Calculated properties

At the LAK on r²SCAN geometries level, an O atom (bonded to 3 In; 2.29 Å from the defect) at interstitial H (charge +1; as a hydroxyl; nearest metals In at 2.5 Å, In at 2.6 Å, In at 2.7 Å, In at 2.8 Å and In at 3.0 Å) in amorphous-phase In₂O₃ (remark: such values missed their lab check; a learned potential made the glass) shows a nuclear quadrupole coupling constant C_Q of ¹⁷O of 4.65 MHz. According to HSE06 on r²SCAN geometries, an O atom (neighbours In at 2.11 Å (which has 6 O), In at 2.20 Å (6 O), In at 2.22 Å (6 O), In at 2.58 Å (4 O); 2.79 Å from the defect) at an O vacancy holding one H (charge +1; as H on metal; the missing O was bonded to 3 In; nearest metals In at 2.0 Å, In at 2.1 Å, In at 2.8 Å, In at 3.3 Å and In at 3.7 Å) in indium zinc oxide (amorphous, 2 In per 1 Zn) (remark: such values missed their lab check; a learned potential made the glass) has a nuclear quadrupole coupling constant C_Q of ¹⁷O of -1.80 MHz and a η (EFG) of 0.66. According to LAK on r²SCAN geometries, an O atom (bonded to 3 In and 1 Ga; 3.23 Å from the defect) at an O vacancy (charge 0; the missing O was bonded to 2 Ga and 1 Zn; nearest metals Zn at 1.5 Å, Ga at 1.5 Å, Ga at 2.6 Å, In at 3.3 Å and In at 3.8 Å) in amorphous InGaZnO₄ with a low mass density of 5.24 g cm⁻³ (remark: such values missed their lab check; a learned potential made the glass; includes a lasting rearrangement of the glass) has a nuclear quadrupole coupling constant C_Q of ¹⁷O of 1.82 MHz. According to LAK on r²SCAN geometries, an O atom (bonded to 3 In and 1 Ga; 2.69 Å from the defect) at an O vacancy (charge +2; the missing O was bonded to 2 In, 1 Ga and 1 Zn; nearest metals Ga at 2.1 Å, Zn at 2.4 Å, In at 2.4 Å, In at 2.6 Å and Ga at 3.2 Å) in In-Ga-Zn oxide (amorphous, 2:1:2 metal atomic ratio) (remark: such values missed their lab check; a learned potential made the glass) has a nuclear quadrupole coupling constant C_Q of ¹⁷O of 1.71 MHz. At the HSE06 on r²SCAN geometries level, an O atom (bonded to 3 Ga; 2.83 Å from the defect) at interstitial H (charge -1; as a hydroxyl; nearest metals Zn at 2.4 Å, Ga at 2.4 Å, Ga at 2.9 Å, Ga at 3.1 Å and Ga at 3.6 Å) in amorphous Ga-Zn oxide (Ga:Zn = 5:1) (remark: such values missed their lab check; a learned potential made the glass; metals trap two of the electrons, and in HSE06 such forms are almost never as stable as charge +1; includes a lasting rearrangement of the glass) shows a nuclear quadrupole coupling constant C_Q of ¹⁷O of 6.01 MHz. At the HSE06 on r²SCAN geometries level, an O atom (bonded to 1 In, 1 Ga and 2 Zn; 3.29 Å from the defect) at an O vacancy (charge 0; the missing O was bonded to 3 In and 1 Zn; nearest metals Zn at 1.8 Å, In at 2.1 Å, In at 2.6 Å, In at 2.7 Å and Ga at 3.1 Å) in In-Ga-Zn oxide (amorphous, 4:2:3 metal atomic ratio) (remark: such values missed their lab check; a learned potential made the glass) shows a nuclear quadrupole coupling constant C_Q of ¹⁷O of -4.06 MHz. At the LAK on r²SCAN geometries level, an O atom (bonded to 2 In, 1 Ga and 1 Zn at 2.03 to 2.15 Å) in In-Ga-Zn oxide (amorphous, 2:1:1 metal atomic ratio) (no defects, quench #1) (remark: such values missed their lab check; a learned potential made the glass) shows a nuclear quadrupole coupling constant C_Q of ¹⁷O of 2.49 MHz. At the HSE06 on r²SCAN geometries level, an O atom (bonded to 2 In and 2 Zn; 3.88 Å from the defect) at interstitial H (charge +1; as a hydroxyl; nearest metals Zn at 2.3 Å, Zn at 2.4 Å, Zn at 2.5 Å, Zn at 2.6 Å and Zn at 2.7 Å) in indium zinc oxide (amorphous, 1 In per 3 Zn) (remark: such values missed their lab check; a learned potential made the glass; the sign means little, as η is near 1) shows a nuclear quadrupole coupling constant C_Q of ¹⁷O of 2.49 MHz. At the r2SCAN level, an O atom (bonded to 1 In, 1 Ga and 2 Zn; to 2 Ga and 1 Zn without the defect; 3.82 Å from the defect) at interstitial H (charge -1; as a hydroxyl; nearest metals Ga at 2.4 Å, In at 2.7 Å, In at 2.8 Å, Ga at 3.1 Å and Zn at 3.4 Å) in amorphous In-Ga-Zn oxide (In:Ga:Zn = 1:3:2) (remark: such values missed their lab check; a learned potential made the glass; metals trap two of the electrons, and in HSE06 such forms are almost never as stable as charge +1) shows a nuclear quadrupole coupling constant C_Q of ¹⁷O of 1.96 MHz and a η (EFG) of 0.81. According to r2SCAN, an O atom (bonded to 2 In and 2 Zn; 3.78 Å from the defect) at an O vacancy (charge 0; the missing O was bonded to 1 In and 3 Zn; nearest metals In at 1.5 Å, Zn at 1.5 Å, Zn at 2.4 Å, Zn at 2.9 Å and In at 3.5 Å) in amorphous In-Ga-Zn oxide (In:Ga:Zn = 5:1:6) (remark: such values missed their lab check; a learned potential made the glass; it may ionize in a larger cell) has a nuclear quadrupole coupling constant C_Q of ¹⁷O of -3.59 MHz and a η (EFG) of 0.20. At the LAK on r²SCAN geometries level, an O atom (bonded to 1 In and 3 Zn at 1.92 to 2.12 Å) in In-Ga-Zn oxide (amorphous, 1:3:6 metal atomic ratio) (no defects, quench #3) (remark: such values missed their lab check; a learned potential made the glass) shows a nuclear quadrupole coupling constant C_Q of ¹⁷O of 2.77 MHz. At the r2SCAN level, an O atom (bonded to 2 In and 1 Ga at 1.94 to 2.16 Å) in amorphous In-Ga oxide (In:Ga = 2:1) (defect-free, quenched sample 1) (remark: such values missed their lab check; a learned potential made the glass) shows a nuclear quadrupole coupling constant C_Q of ¹⁷O of 4.51 MHz and a η (EFG) of 0.30. According to LAK on r²SCAN geometries, an O atom (bonded to 3 Ga; 2.38 Å from the defect) (the higher in coupling of 2 such) at interstitial H (charge -1; as a hydroxyl; nearest metals Ga at 2.4 Å, Zn at 2.4 Å, Ga at 2.7 Å, Ga at 2.8 Å and Ga at 2.8 Å) in gallium zinc oxide (amorphous, 1 Ga per 1 Zn) (remark: such values missed their lab check; a learned potential made the glass; metals trap two of the electrons, and in HSE06 such forms are almost never as stable as charge +1; includes a lasting rearrangement of the glass) has a nuclear quadrupole coupling constant C_Q of ¹⁷O of 5.50 MHz. According to HSE06 on r²SCAN geometries, an O atom (bonded to 2 In and 1 Ga; 3.38 Å from the defect) at an O vacancy holding one H (charge +1; as H on metal; the missing O was bonded to 2 In and 1 Ga; nearest metals Ga at 1.8 Å, In at 2.6 Å, In at 2.6 Å, Ga at 2.9 Å and In at 3.6 Å) in indium gallium oxide (amorphous, 3 In per 1 Ga) (remark: such values missed their lab check; a learned potential made the glass) has a nuclear quadrupole coupling constant C_Q of ¹⁷O of 5.48 MHz. At the HSE06 on r²SCAN geometries level, an O atom (bonded to 1 In and 2 Ga at 1.85 to 2.03 Å) in In-Ga-Zn oxide (amorphous, 1:4:1 metal atomic ratio) (no defects, quench #1) (remark: such values missed their lab check; a learned potential made the glass) shows a nuclear quadrupole coupling constant C_Q of ¹⁷O of 5.55 MHz. At the r²SCAN with semicore states level, an O atom (bonded to 1 In, 1 Ga and 2 Zn at 1.90 to 2.28 Å) in amorphous In-Ga-Zn oxide (In:Ga:Zn = 1:1:2) (defect-free, quenched sample 6) (remark: such values missed their lab check; a learned potential made the glass) shows a nuclear quadrupole coupling constant C_Q of ¹⁷O of 4.32 MHz. At the LAK on r²SCAN geometries level, an O atom (bonded to 1 In and 3 Ga; to 1 In and 2 Ga without the defect; 2.52 Å from the defect) at an O vacancy holding two H (charge 0; as two H on metals; the missing O was bonded to 1 Ga and 3 Zn; nearest metals Zn at 1.7 Å, Zn at 1.9 Å, Zn at 1.9 Å, Ga at 2.4 Å and In at 3.5 Å) in In-Ga-Zn oxide (amorphous, 1:2:1 metal atomic ratio) (remark: such values missed their lab check; a learned potential made the glass; includes a lasting rearrangement of the glass) shows a nuclear quadrupole coupling constant C_Q of ¹⁷O of 3.29 MHz. According to r²SCAN with semicore states, an O atom (bonded to 1 In, 1 Ga and 1 Zn at 1.82 to 2.08 Å) in In-Ga-Zn oxide (amorphous, 2:2:1 metal atomic ratio) (no defects, quench #5) (remark: such values missed their lab check; a learned potential made the glass) has a nuclear quadrupole coupling constant C_Q of ¹⁷O of 4.95 MHz. According to LAK on r²SCAN geometries, an O atom (bonded to 3 In; 3.54 Å from the defect) at an O vacancy (charge +2; the missing O was bonded to 1 In, 1 Ga and 2 Zn; nearest metals Zn at 2.0 Å, Zn at 2.3 Å, In at 2.6 Å, Ga at 2.6 Å and In at 3.3 Å) in In-Ga-Zn oxide (amorphous, 3:1:2 metal atomic ratio) (remark: such values missed their lab check; a learned potential made the glass) has a nuclear quadrupole coupling constant C_Q of ¹⁷O of 3.95 MHz. According to r²SCAN with semicore states, an O atom (bonded to 3 In and 2 Zn at 1.98 to 2.57 Å) in amorphous In-Zn oxide (In:Zn = 1:1) (defect-free, quenched sample 3) (remark: such values missed their lab check; a learned potential made the glass) has a nuclear quadrupole coupling constant C_Q of ¹⁷O of -3.10 MHz.